## monoclinic Al₆Ga₂P₇N [Cm], [001], [010] shear strain component = +1.5%
GFN1-xTB (tight binding) results
elastic strain energy: 0.447 meV/atom
shearing stress (τ): 0.467 GPa

## rhombohedral Zr₂WSiO₈ [R3m], +2.25% [0001] uniaxial strain, lateral dimensions fixed
MACE-MPA-0 (machine-learned potential) results
elastic strain energy: 4.501 meV/atom
stress along the uniaxial loading direction (positive for tension): 2.438 GPa

## K2NiF4-type distrontium stannate [I4/mmm], under biaxial strain of +1% in the (001) plane
CHGNet 0.3.0 (machine-learned potential) results
elastic strain energy: 1.514 meV/atom
mean in-plane normal stress in the tension-positive convention: 1.507 GPa

## monoclinic BiMn₂VO₇ [Cm], under biaxial strain of +1% in the (001) plane
MACE-MPA-0 (machine-learned potential) results
elastic strain energy: 1.462 meV/atom
mean in-plane normal stress in the tension-positive convention: 1.800 GPa

## CsCl-type iron monoaluminide, under biaxial strain of +0.8% in the (001) plane
PET-OMat-S (machine-learned potential) results
elastic strain energy: 0.780 meV/atom
mean in-plane normal stress in the tension-positive convention: 1.286 GPa

## wurtzite zinc monoselenide, under biaxial strain of +3% in the (0001) plane
PBEsol+D3 results
elastic strain energy: 15.84 meV/atom
mean in-plane normal stress in the tension-positive convention: 3.479 GPa

## monoclinic SnGeSi₂O₈ [P2/m], under biaxial strain of +1.2% in the (001) plane
DFT-PBE results
elastic strain energy: 3.175 meV/atom
mean in-plane normal stress in the tension-positive convention: 4.617 GPa

## trigonal RuIrCo [P3m1], -1% [112̄0] uniaxial strain
PET-OMat-S (machine-learned potential) results
elastic strain energy: 1.777 meV/atom
stress along the uniaxial loading direction (positive for tension): -4.408 GPa

## orthorhombic GaAl₃PSbAs₂ [Amm2], under biaxial strain of +3.6% in the (001) plane, other dimensions fixed
SevenNet-0+D3(BJ) (machine-learned potential) results
elastic strain energy: 27.03 meV/atom
mean in-plane normal stress in the tension-positive convention: 4.763 GPa

## trigonal Cd₃HgZn₂Se₆ [P3m1], under biaxial strain of +1.5% in the (0001) plane, other dimensions fixed
PET-MAD-S 1.6+D3(BJ) (machine-learned potential) results
elastic strain energy: 4.002 meV/atom
mean in-plane normal stress in the tension-positive convention: 1.599 GPa

## trigonal InAlAsSb [P3m1], under biaxial strain of +1.5% in the (101̄0) plane, other dimensions fixed
DFT-PBEsol results
elastic strain energy: 4.933 meV/atom
mean in-plane normal stress in the tension-positive convention: 1.806 GPa

## titanium(IV) oxide-II, -1.5% [001] uniaxial strain, lateral dimensions fixed
GFN1-xTB (tight binding) results
elastic strain energy: 1.956 meV/atom
stress along the uniaxial loading direction (positive for tension): -4.662 GPa

## orthorhombic Al₄PAs₃ [Amm2], under biaxial strain of +1.5% in the (001) plane
PET-OMat-S+D3(BJ) (machine-learned potential) results
elastic strain energy: 3.324 meV/atom
mean in-plane normal stress in the tension-positive convention: 1.585 GPa

## monoclinic TiV₂NbO₈ [C2/m], under biaxial strain of +1% in the (010) plane
PET-OMat-S (machine-learned potential) results
elastic strain energy: 1.897 meV/atom
mean in-plane normal stress in the tension-positive convention: 2.748 GPa

## In2Ga6Se5S3 [P3m1], -0.8% uniaxial strain along [11-20]
SevenNet-0+D3(BJ) (machine-learned potential) results
elastic strain energy: 0.330 meV/atom
stress along the uniaxial loading direction (positive for tension): -0.532 GPa

## Cu2SnS3 [Cc], -2.4% uniaxial strain along [010], other dimensions held
DFT (LDA) results
elastic strain energy: 4.762 meV/atom
stress along the uniaxial loading direction (positive for tension): -3.381 GPa

## trigonal MgZn₂O₃ [P3m1], under biaxial strain of +1.5% in the (0001) plane, other dimensions fixed
rigid-ion Morse (force field) results
elastic strain energy: 5.197 meV/atom
mean in-plane normal stress in the tension-positive convention: 4.548 GPa

## NaCl-type hafnium(IV) carbide, -3% [001] uniaxial strain
MACE-MPA-0 (machine-learned potential) results
elastic strain energy: 20.09 meV/atom
stress along the uniaxial loading direction (positive for tension): -17.74 GPa

## hexagonal-diamond germanium, +1% [112̄0] uniaxial strain
SCAN results
elastic strain energy: 0.955 meV/atom
stress along the uniaxial loading direction (positive for tension): 1.338 GPa

## trigonal Mg₂Zn₂SSe₃ [P3m1], under biaxial strain of +0.5% in the (0001) plane
PET-MAD-S 1.6 (machine-learned potential) results
elastic strain energy: 0.393 meV/atom
mean in-plane normal stress in the tension-positive convention: 0.527 GPa

## orthorhombic Ba₂SrTi₃O₉ [Amm2], -2.25% [100] uniaxial strain
DFT-PBE results
elastic strain energy: 3.874 meV/atom
stress along the uniaxial loading direction (positive for tension): -4.122 GPa

## HfZrS2Se2 [Cm], +2.25% uniaxial strain along [001], other dimensions held
PET-MAD-S 1.6+D3(BJ) (machine-learned potential) results
elastic strain energy: 4.547 meV/atom
stress along the uniaxial loading direction (positive for tension): 2.699 GPa

## brownmillerite-type Sr₂In₂O₅, -3% [001] uniaxial strain
DFT-PBE results
elastic strain energy: 5.673 meV/atom
stress along the uniaxial loading direction (positive for tension): -3.623 GPa

## trigonal MoWSe₄ [P3̄m1], +2.4% [112̄0] uniaxial strain, lateral dimensions fixed
MACE-MPA-0+D3(BJ) (machine-learned potential) results
elastic strain energy: 6.366 meV/atom
stress along the uniaxial loading direction (positive for tension): 3.963 GPa

## trigonal tellurium, under biaxial strain of +1% in the (0001) plane
PET-OMat-S (machine-learned potential) results
elastic strain energy: 0.490 meV/atom
mean in-plane normal stress in the tension-positive convention: 0.177 GPa

## MoReS₄, isolated sheet, under an in-plane biaxial strain of +0.8%
MACE-MPA-0 (machine-learned potential) results
elastic strain energy: 2.424 meV/atom
mean normal membrane stress (tension positive): 1.580 N/m

## corundum-type In2O3 [R-3c], +1% biaxial strain in the (11-20) plane
PBE+D3(BJ) results
elastic strain energy: 1.792 meV/atom
mean in-plane normal stress in the tension-positive convention: 2.140 GPa

## MgGeN2 [P3m1], +2% biaxial strain in the (0001) plane
MACE-MPA-0 (machine-learned potential) results
elastic strain energy: 8.149 meV/atom
mean in-plane normal stress in the tension-positive convention: 5.018 GPa

## rhombohedral Al₂PSb [R3m], under biaxial strain of -1% in the (0001) plane
DFT (LDA) results
elastic strain energy: 2.234 meV/atom
mean in-plane normal stress in the tension-positive convention: -1.527 GPa

## zinc-blende mercury(II) selenide [F4̄3m], under biaxial strain of +1.5% in the (001) plane
DFT-PBEsol results
elastic strain energy: 1.361 meV/atom
mean in-plane normal stress in the tension-positive convention: 0.527 GPa

## tetragonal Ba₂SnTiO₆ [P4/mmm], +1% [100] uniaxial strain
rigid-ion Morse (force field) results
elastic strain energy: 0.720 meV/atom
stress along the uniaxial loading direction (positive for tension): 1.701 GPa

## tetragonal niobium monophosphide [I4₁md], under biaxial strain of +1.5% in the (110) plane, other dimensions fixed
PET-MAD-S 1.6 (machine-learned potential) results
elastic strain energy: 8.811 meV/atom
mean in-plane normal stress in the tension-positive convention: 5.832 GPa